Computed values

Within transition-state theory on r²SCAN+rVV10, a single Pd adatom on the Rh(100) surface (remark: this method missed its lab check on barriers; the program warned about an electronic state) is found to have a per-path rate constant for hopping in the lowest-barrier direction at 25 °C of 0.10 s⁻¹, a per-path rate constant for hopping in the lowest-barrier direction at 100 °C of 52 s⁻¹, a per-path rate constant for hopping in the lowest-barrier direction at 250 °C of 61000 s⁻¹ and a per-path rate constant for hopping in the lowest-barrier direction at 400 °C of 3.1e+06 s⁻¹. Within transition-state theory on r²SCAN+rVV10, a single Cu adatom on two layers of pseudomorphic Ru on Pt(111) (remark: not checked against measurements; the added element's arrangement is assumed; only a scale, as the barrier is under 3 kT) is found to have a per-path rate constant for hopping in the lowest-barrier direction at 250 °C of 1.3e+11 s⁻¹ and a per-path rate constant for hopping in the lowest-barrier direction at 400 °C of 2.4e+11 s⁻¹. Within transition-state theory on RPBE with r²SCAN+rVV10's prefactor, a single Au adatom on Ir(111) under 1.5% of biaxial tension (remark: not checked against measurements) is found to have a per-path rate constant for hopping in the lowest-barrier direction at 25 °C of 4.3e+09 s⁻¹, a per-path rate constant for hopping in the lowest-barrier direction at 100 °C of 1.3e+10 s⁻¹ and a per-path rate constant for hopping in the lowest-barrier direction at 250 °C of 4.9e+10 s⁻¹. Within transition-state theory on PBEsol with r²SCAN+rVV10's prefactor, a single W adatom on Cu(111) with 0.25 ML Bi substituted into the top layer (remark: not checked against measurements; the adatom is metastable, as it's lower once it enters or rearranges the surface; functionals disagree on its spin; the added element's arrangement is assumed) is found to have a per-path rate constant for hopping in the lowest-barrier direction at 25 °C of 0.89 s⁻¹, a per-path rate constant for hopping in the lowest-barrier direction at 100 °C of 300 s⁻¹, a per-path rate constant for hopping in the lowest-barrier direction at 250 °C of 220000 s⁻¹ and a per-path rate constant for hopping in the lowest-barrier direction at 400 °C of 8.8e+06 s⁻¹. a single Na adatom on H-terminated Si(111) (one H per surface Si atom) was studied in transition-state theory on PBEsol with r²SCAN+rVV10's prefactor (remark: the same calculation in r2SCAN+rVV10 missed its lab check on barriers; only a scale, as the barrier is under 3 kT), where its per-path rate constant for hopping in the lowest-barrier direction at 400 °C equals 1.5e+11 s⁻¹. isolated Ag_ad on W(110) (biaxial tension, ε = 3%) was studied in transition-state theory on PBEsol with r²SCAN+rVV10's prefactor (remark: not checked against measurements), where its per-path rate constant for hopping in the lowest-barrier direction at 25 °C equals 6e+07 s⁻¹, its per-path rate constant for hopping in the lowest-barrier direction at 100 °C equals 3.7e+08 s⁻¹, its per-path rate constant for hopping in the lowest-barrier direction at 250 °C equals 3e+09 s⁻¹ and its per-path rate constant for hopping in the lowest-barrier direction at 400 °C equals 9.4e+09 s⁻¹. a single N adatom on the Au(100) surface was studied in transition-state theory on RPBE with r²SCAN+rVV10's prefactor (remark: the same calculation in r2SCAN+rVV10 missed its lab check on barriers), where its per-path rate constant for hopping in the lowest-barrier direction at 25 °C equals 2.4e+08 s⁻¹, its per-path rate constant for hopping in the lowest-barrier direction at 100 °C equals 1.9e+09 s⁻¹, its per-path rate constant for hopping in the lowest-barrier direction at 250 °C equals 2.2e+10 s⁻¹ and its per-path rate constant for hopping in the lowest-barrier direction at 400 °C equals 8.2e+10 s⁻¹. Within transition-state theory on r²SCAN+rVV10, a single H adatom on monolayer 1T-ZrS2 (remark: this method missed its lab check on barriers; may depend on the cell and k-mesh) is found to have a per-path rate constant for hopping in the lowest-barrier direction at 25 °C of 11000 s⁻¹, a per-path rate constant for hopping in the lowest-barrier direction at 100 °C of 650000 s⁻¹, a per-path rate constant for hopping in the lowest-barrier direction at 250 °C of 7.2e+07 s⁻¹ and a per-path rate constant for hopping in the lowest-barrier direction at 400 °C of 1e+09 s⁻¹.